V3Co [Pm-3n], Pb substituting for V, 1 in 24; r²SCAN; substitution energy: 2.34 eV
antifluorite magnesium silicide, Se-for-Si substitution, 1 out of 16; MS-PBEl (remark: doubtful: it includes the strain energy of another functional's geometry); substitution energy: -0.79 eV
HfGeO4 [I41/a], As substituting for O, 1 in 16; BEEF-vdW; substitution energy: 7.47 eV
Ba2Pd4Sn3Bi [P-4m2], Cd substituting for Sn (4-fold site), 1 in 9; BEEF-vdW (remark: doubtful: it includes the strain energy of another functional's geometry); substitution energy: 0.29 eV
Cd$_2$S$_5$SeZn$_4$ [Pm], Al-for-Cd substitution (next to 3 S and 1 Se), 1 out of 4; r2SCAN+D3(BJ); substitution energy: 0.78 eV
CuGa$_3$Pd$_4$Y$_2$ [C222], Li-for-Pd substitution (site 2 of 3), 1 out of 12; HSE06; substitution energy: 1.30 eV
Mg$_2$PdSr [Cmcm], Ba-for-Sr substitution, 1 out of 8; PBEsol; substitution energy: 0.11 eV
cadmium diarsenide [I4$_1$22], Li-for-Cd substitution, 1 out of 8; r²SCAN; substitution energy: -0.08 eV
CaMg$_8$ [I4/mmm], Li-for-Mg substitution (next to 1 Ca and 11 Mg), 1 out of 24; optPBE-vdW; substitution energy: -0.04 eV
Y3Sc3In2N8 [P2/m], C substituting for N (next to 1 In, 2 Sc and 3 Y), 1 in 16; r2SCAN+D3(BJ)-ATM; substitution energy: 4.01 eV
D022 TaAl3 [I4/mmm], Pd substituting for Ta, 1 in 9; OFR2 (remark: doubtful: it includes the strain energy of another functional's geometry); substitution energy: 0.36 eV
MnBiNbO5 [P1], Cd substituting for Bi, 1 in 4; PBEsol (remark: doubtful: two programs disagree under PBEsol); substitution energy: 0.31 eV
α′-Ag3In [Pm-3m], Bi substituting for Ag, 1 in 24; PBEsol (remark: doubtful); substitution energy: 0.80 eV
AlCoTi [P6$_3$/mmc], Zn-for-Al substitution (site 1 of 2), 1 out of 12; HSE06; substitution energy: 0.59 eV
RuTi$_2$ [P4/mmm], Ag-for-Ru substitution, 1 out of 8; PBEsol; substitution energy: 2.05 eV
AgPt$_2$S$_4$ [I4$_1$/amd], Cl-for-S substitution, 1 out of 16; HSE06; substitution energy: -1.15 eV
TaWMo2Se8 [Imm2], Al substituting for Mo, 1 in 4; rMS-RPBEl (remark: doubtful: it includes the strain energy of another functional's geometry); substitution energy: 2.73 eV
C15 Laves phase TaV$_2$, Sb-for-vanadium substitution, 1 out of 16; vdW-DF-cx (remark: doubtful: it includes the strain energy of another functional's geometry); substitution energy: -0.32 eV
barium indate [C2/m], Ga-for-In substitution, 1 out of 8; r²SCAN; substitution energy: -0.67 eV
GeO$_8$Zr$_3$ [I-42m], Cu-for-Zr substitution (4-fold site), 1 out of 12; HSE06; substitution energy: 12.44 eV
CsAcS2 [R-3m], Cl substituting for S, 1 in 14; PET-OMat-S (machine-learned potential); substitution energy: -0.34 eV
Au$_4$Ba$_2$MgSi$_3$ [P-4m2], Al-for-Si substitution (4-fold site), 1 out of 12; HSE06 (remark: doubtful: it includes the strain energy of another functional's geometry); substitution energy: -0.40 eV
AgInY$_4$ [P4/mmm], Cu-for-Ag substitution, 1 out of 4; HSE06; substitution energy: 0.22 eV
Ni$_4$Ti$_3$ [R-3], Be-for-Ni substitution (14-fold site), 1 out of 16; MS-PBEl; substitution energy: 0.39 eV